Relaxed structures from a DFT study of the gas-phase oxidative addition Rh(C2H4)Cp + HBr → RhH(C2H4)CpBr

They can include metastable forms and fragments. Learned potentials proposed many of the starting structures.

A free molecule (1 Br, 7 C, 10 H and 1 Rh atoms, singlet), relaxed in ωB97X-D3(BJ):
19
pbc="F F F"
Rh -0.065 -0.532 0.107
Br -1.117 -2.195 1.566
C -1.342 -0.948 -1.592
H -1.575 -2.015 -1.618
H -0.882 -0.538 -2.496
C -2.022 -0.121 -0.697
H -2.084 0.955 -0.884
H -2.766 -0.539 -0.016
C 0.288 1.625 0.78
H -0.49 2.376 0.905
C 0.761 0.746 1.77
H 0.389 0.667 2.791
C 1.77 -0.105 1.185
H 2.331 -0.877 1.709
C 1.943 0.298 -0.175
H 2.648 -0.126 -0.888
C 0.982 1.316 -0.449
H 0.85 1.827 -1.403
H 0.382 -1.816 -0.594

The reactants' complex (1 Br, 7 C, 10 H and 1 Rh atoms, singlet), relaxed in ωB97X-D3(BJ):
19
pbc="F F F"
Rh 0.186 -0.154 -0.317
C -1.423 -1.348 -0.871
H -2.174 -1.416 -0.076
H -1.135 -2.321 -1.287
C -1.369 -0.186 -1.697
H -2.08 0.632 -1.532
H -1.04 -0.278 -2.739
C 1.487 0.207 1.514
H 2.35 -0.395 1.798
C 0.159 0 1.926
H -0.205 -0.789 2.583
C -0.651 0.991 1.251
H -1.727 1.12 1.375
C 0.23 1.906 0.559
H -0.072 2.798 0.011
C 1.532 1.388 0.67
H 2.433 1.808 0.223
Br 1.692 -1.315 -1.946
H 1.808 -2.648 -1.446
